Computed values

Formula; System; Functional; Remark; Result
amorphous indium gallium oxide with an atomic In:Ga ratio of 1:1; hydroxyl's O at interstitial H (charge +1); r2SCAN with half a core hole; "such values missed their lab check; a learned potential made the glass; some sites include a lasting rearrangement of the glass"; "mean O K-edge center-of-mass shift with respect to the defect-free structure at the same site, 5 sites bonded to 3 In 1.51 eV; shift in the centre of gravity of the O K-edge absorption with respect to the same atom in the absence of the defect, mean across the 9 sites with 1 In and 1 Ga bonded neighbours 1.55 eV"
single NH3 on free-standing 1L h-BN (one molecule) with a 13-atom vacancy of the three hexagons about one B, each of the 9 rim atoms bonded to one H; -; rev-vdW-DF2 on r2SCAN+rVV10 geometries; "r2SCAN+rVV10 missed its lab check on the few such cases measured; partly strain, at r2SCAN+rVV10's lattice constant; only a gas that has settled in a well meets a barrier"; permeation transition-state energy relative to the gas phase -0.247 eV
beta-Ga2O3; zinc at the gallium position neighboring a hydrogen interstitial (Zn_Ga–H_i), most stable geometry for each charge state; r²SCAN; "the supercell may bias an open shell's anisotropy; not checked against measurements"; "minimum principal component of the elastic dipole tensor, charge state +1, Fermi level at the valence band maximum (positive for expansion) 5.1 eV; intermediate principal double-force moment of the defect (elastic dipole, positive = expansive), charge +1, Fermi level at the top of the valence band 5.3 eV; maximum principal elastic dipole, charge +1, EF − E_VBM = 0 (positive for expansion) 7.8 eV"
oxygen vacancy with an added fluorine atom near the interface of orthorhombic Hf0.5Zr0.5O2(100) deposited on amorphous Al2O3; distance from interface 1 into the amorphous Al2O3: 0.0 Å; HSE; "one site in one model; a metastable level; the glass itself may hold the carrier; this method missed its lab check"; "trap level Et(+1/0) referenced to EV of orthorhombic Hf0.5Zr0.5O2 5.30 eV; trap level Et(0/-1) referenced to EV of orthorhombic Hf0.5Zr0.5O2 5.27 eV"
H substituted for one Si atom 5.4 Å below the Si-terminated C49-TiSi2(021) surface; axes a < c < b, H sits at the side of the vacancy, whose formation is included; rev-vdW-DF2; the real surface would probably be partly covered by its own adatoms; "height of H relative to the top atomic plane of the clean surface -5.39 Å; off-site relaxation distance of hydrogen 1.16 Å; closest hydrogen–titanium contact distance 2.00 Å; closest hydrogen–silicon contact distance 2.34 Å; partial charge on H from Bader analysis -0.46 e; maximum host-atom displacement Δr_max 0.31 Å"
hydroxylated (-111) surface of monoclinic HfO2 (2.3 terminal OH/nm², 2.3 bridging OH/nm², 2.3 H2O/nm²); "surface O atom (bonded to Hf, and to Si of the adsorbate; accepting an H bond from O; 0.3 Å below the adsorbate-free surface's top heavy atom) beside the adsorbed product of the step O-H* + SiH(NMe2)3 → O-SiH(NMe2)2* + HNMe2, adsorbed at a surface density of 0.76 × 10¹⁴ per cm²"; r2SCAN+rVV10; the product may have lower forms; "oxygen–hafnium bond length 2.10 Å; substrate–adsorbate bond distance d(O–Si) 1.61 Å; H-bond distance as acceptor, measured to the H on the donor O 1.68 Å"
amorphous 1:3:2 indium-gallium-zinc oxide; "O atom (bonded to 2 Ga and 2 Zn; 3.99 Å from the defect) at interstitial H (charge +1; as a hydroxyl; nearest metals Zn at 2.3 Å, Ga at 2.3 Å, Zn at 2.8 Å, Ga at 2.9 Å and Ga at 3.0 Å)"; r²SCAN; "not checked against measurements; a learned potential made the glass; includes a lasting rearrangement of the glass; without the cell's charged background, about 0.2 eV higher per unit of positive charge; with the core hole its sign may differ"; "O 1s binding energy shift without final-state effects, relative to the O average in the defect-free film 0.73 eV; initial-state O 1s core-level shift (CLS) from the same atom's binding energy in the pristine structure 0.10 eV"
bare rhodium (111) substrate; "band of the Al-C stretch of CH3 bonded to Al (mixed with the rock of CH3 bonded to Al; one mode per cell) at the reacting site before the step Cl* + AlMe2* → AlMe2Cl (earlier: AlMe2Cl monomer dissociates at its bond to Cl), 1.0 nm² surface cell"; r2SCAN+rVV10; not checked against measurements; infrared band strength per cell for out-of-plane polarisation 29 km/mol
amorphous SiO2 on amorphous InGaZnO4 (model 2); "Zn atom (bonded to 3 O at 1.89 to 1.97 Å and 1 F at 2.14 Å; bonded to the added F; 4.2 Å into the amorphous InGaZnO4 from the interface) at an O vacancy with added F (charge +1; 3.5 Å into the amorphous InGaZnO4 from the interface) in a stack"; PBEsol ΔSCF on HSE06 geometries; "atoms' shifts narrowly missed their lab check; one small model of the interface"; "ΔEB(Zn 2p) referenced to the average line position inside the a-InGaZnO4 layer without the defect 0.83 eV; initial-state term of the Zn 2p XPS chemical shift, measured from the mean peak position within the amorphous InGaZnO4 layer of the model without the defect 0.70 eV; screening contribution to the Zn 2p binding-energy shift with respect to the average inside the a-InGaZnO4 without the defect 0.13 eV"
amorphous Ga-Zn oxide (Ga:Zn = 2:1); "Ga atom (neighbours O at 1.90, 1.91, 1.94, 1.94 and 1.94 Å; nearest metal Ga at 2.88 Å; 2.41 Å from the defect) at interstitial H (charge +1; as a hydroxyl; nearest metals Zn at 2.3 Å, Ga at 2.4 Å, Ga at 2.9 Å, Zn at 3.0 Å and Ga at 3.1 Å)"; LAK ΔSCF on r2SCAN geometries; "not checked against measurements; a learned potential made the glass; includes a lasting rearrangement of the glass; without the cell's charged background, about 0.2 eV higher per unit of positive charge"; Ga 2p chemical shift in binding energy, referenced to the average of all Ga sites in the defect-free film 0.12 eV
H-terminated Ge(001)-(2×1) except at the reaction site; "reaction SiH3Cl(g) → SiH3* + Cl* (dissociative adsorption; SiH3 goes to the Ge atom and Cl to the Sn atom) at neighbouring atoms of two dimers in one row (bare Ge and bare Sn), 2.56 nm² supercell"; r2SCAN+rVV10; -; "d_Si-Ge (new bond, final state) 2.38 Å; d_Cl-Sn (new bond, final state) 2.38 Å"
crystalline Si(001) with a nitrided SiO2 overlayer; "N atom (bonded to 3 Si at 1.73 to 1.75 Å; 2.7 Å from the defect's centre; 0.3 Å into the amorphous SiO2 from the interface) at a regular Si-Si bond with added O (charge 0; 1.1 Å into the Si from the interface) in a stack"; HSE06 ΔSCF; "atoms' shifts narrowly missed their lab check; one small model of the interface"; ΔEB(N 1s) relative to the same atom in the defect-free system -0.03 eV